First-principles data

We ran PBEsol on Sc3InAlN5 (I4mm, no. 107) (biaxially strained by +3% in the (110) plane, cell otherwise fixed) and found that its hole conductivity effective mass (directional harmonic mean) is 0.336 m_e, its strain energy Es is 26.12 meV atom⁻¹ and its mean biaxial stress (tension positive) is 11.80 GPa.
When stishovite (SiO2) (P = 8 GPa) is calculated with PBEsol+D3(BJ), the hole conductivity effective mass (directional harmonic mean) is 1.209 m_e.
When Li3Bi (P6_3/mmc, no. 194) is calculated with GLLB-SC, the hole conductivity effective mass (directional harmonic mean) is 0.295 m_e.
When LuAlO3 (R32, no. 155) is calculated with optB86b-vdW, the hole conductivity effective mass (directional harmonic mean) is 1.636 m_e.
When ZnSnSi2O7 (C2) is calculated with PBE (remark: doubtful), the hole conductivity effective mass (directional harmonic mean) is 2.268 m_e.
We ran LDA on edgarbaileyite (Hg6Si2O7) (uniaxial strain ∥ [100]: -0.8%) and found that its hole conductivity effective mass (directional harmonic mean) is 0.742 m_e.
When ordered CdS0.5Se0.5 (P-4m2, no. 115) ((001) biaxial strain, ε = -1.2%) is calculated with PBE, the hole conductivity effective mass (directional harmonic mean) is 0.206 m_e, the strain energy Es is 1.255 meV atom⁻¹ and the mean biaxial stress (tension positive) is -0.561 GPa.
We ran PBE+D3(BJ) on ScSb3Se4Te2 (R3m) and found that its hole conductivity effective mass (directional harmonic mean) is 0.309 m_e.
When NaLiTaNbO6 (R3, no. 146) ((0001) biaxial strain, ε = -0.75%) is calculated with PBE, the hole conductivity effective mass (directional harmonic mean) is 2.404 m_e.
When InGa4Al3N8 (Cm, no. 8) (uniaxial strain ∥ [001]: +2%) is calculated with r²SCAN, the hole conductivity effective mass (directional harmonic mean) is 0.694 m_e.
When an atomically thin sheet of CdI2 (biaxial in-plane strain ε = +1%) is calculated with LDA, the hole conductivity effective mass (directional harmonic mean) is 0.859 m_e, the strain energy Es is 1.256 meV atom⁻¹ and the average in-plane stress (tensile positive) is 0.389 N/m.
We ran LDA on cubic perovskite CsCdF3 (Pm-3m) (+3% biaxial strain in the (111) plane) (remark: doubtful) and found that its hole conductivity effective mass (directional harmonic mean) is 1.008 m_e.
When W2Mo2S7Se (Pm) (-2.4% biaxial strain in the (001) plane) is calculated with vdW-DF2, the hole conductivity effective mass (directional harmonic mean) is 0.912 m_e.
We ran PBEsol+D3 on Al2PSb (P3m1) and found that its hole conductivity effective mass (directional harmonic mean) is 0.265 m_e.
When ordered Sc0.6In0.4N (I4/mmm, no. 139) is calculated with LDA (remark: doubtful: the gap is so narrow that the bands may be inverted), the hole conductivity effective mass (directional harmonic mean) is 0.487 m_e.
When HfZr3O8 (Amm2) is calculated with PBE (remark: doubtful), the hole conductivity effective mass (directional harmonic mean) is 1.584 m_e.